DFT results

CoNi3 (Imm2), (100) surface, 4.9 Å film | DFT-LDA | work function Φ: 4.33 eV
PtIn2 (I4/mcm), (101) surface, 4.2 Å film | AM05 (remark: doubtful: it includes the strain energy of another functional's geometry) | specific surface energy: 0.97 J/m^2
CoIn4 (R-3m) | DFT (PBEsol) | density of states N(E) averaged over approximately E_F ± 0.4 eV: 0.474 states/eV per atom
cubic Laves phase YCo2, Hf replacing Y, 1 in 8 | DFT (r2SCAN) | lattice parameter a: 7.132 Å | average nearest-neighbor distance at the 16-coordinate dopant site: 2.945 Å | relative change in volume per atom: -1.751 %
Sr2Pd3 (Cmce, orthorhombic), (110) face, 9.7 Å film | MACE-MPA-0 (machine-learned potential) | specific surface energy: 0.87 J/m^2
CuHfP2 (P4/nmm, tetragonal), Zn replacing Cu, 1 in 8 | PET-OMat-S (machine-learned potential) | ΔE_sub: 0.76 eV
Ba4Mg2RhCu (P-6m2, hexagonal) | mBEEF | density of states N(E) averaged over approximately E_F ± 0.4 eV: 0.840 states/eV per atom
Ti2CoNi2Si10 (R-3m, rhombohedral), neutral Ni vacancy, 45-atom cell, from the pure elements | MACE-MPA-0 (machine-learned potential) | formation enthalpy: 2.17 eV
ThIrSi3 (I4mm, tetragonal), neutral Ar interstitial, under -2% of biaxial strain in the (001) plane (on the ordered crystal's own axes), 25-atom cell | DFT (r2SCAN) | density of states N(E) averaged over approximately E_F ± 0.4 eV: 0.372 states/eV per atom
BaCuSi2O6 (I4/mmm, tetragonal), neutral Si vacancy, 40-atom cell | r2SCAN+D4 | total magnetization of the cell: 0.000 μ_B | maximum site-projected spin moment: 0.170 μ_B
CaMg11Pd (C2/m, monoclinic) | hybrid DFT (HSE06) | formation energy per atom: -0.16 eV atom⁻¹
NaBa2O6At (Fm-3m, cubic) | DFT (r2SCAN) | effective mass of electrons: 0.48 m₀
NpSi2 (C2/c, monoclinic), neutral Si vacancy, 24-atom cell | DFT (PBEsol) | average outward displacement of the defect's nearest neighbors: -0.538 Å | maximum displacement of a host atom from its unrelaxed position: 0.646 Å
Zr6FeCo5 (Cmmm), (010) surface, 13.3 Å film | BEEF-vdW (remark: doubtful) | work function Φ: 4.09 eV
BaCaCdPAs (Cmc21, orthorhombic) | DFT (r2SCAN) | Θ_D (elastic): 270.5 K
Pd6CuAl2 (Fmmm) | DFT (r2SCAN) | density of states N(E) averaged over approximately E_F ± 0.2 eV: 0.318 states/eV per atom
ordered AlP0.25As0.25Sb0.5 (P3m1, trigonal) | PBEsol+SOC | computed ε(lowest unoccupied) − ε(highest occupied): 0.114 eV
Ta2NiPd11Al2 (I4/mmm, tetragonal) | EAM (force field) | shear sound speed (polycrystalline): 1.478 km s⁻¹ | Θ_D (elastic): 201.9 K
ordered Sn2Cd0.5Hg0.5SeTe2 (C2, monoclinic) | hybrid DFT (HSE06) (remark: doubtful: it includes the strain energy of another functional's geometry) | excess enthalpy over a mechanical mixture of Imm2 Sn2HgSeTe2 and Imm2 Sn2CdSeTe2: 3.732 meV atom⁻¹
Ba2FeNbO6 (Fm-3m, cubic) | MGGAC (remark: not the ground state) | maximum site-projected spin moment: 4.199 μ_B
Ta2Nb4C3 (Cm, monoclinic), neutral Nb vacancy (site 3 of 4), 27-atom cell | DFT (r2SCAN) | average outward displacement of the defect's nearest neighbors: 0.097 Å | maximum displacement of a host atom from its unrelaxed position: 0.101 Å
gamma-Sr2GeSe4 | DFT (r2SCAN) | effective mass of electrons: 0.47 m₀
GeBiSbTe4 (Cm, monoclinic) | r2SCAN+rVV10 | computed band gap: 0.32 eV; vs experiment: GeBiSbTe4 (trigonal, R-3m): band gap 0.2 eV
Sc4InS2 (P21/m, monoclinic), Se replacing S, 1 in 8 | hybrid DFT (HSE06) | ΔE_sub: 0.77 eV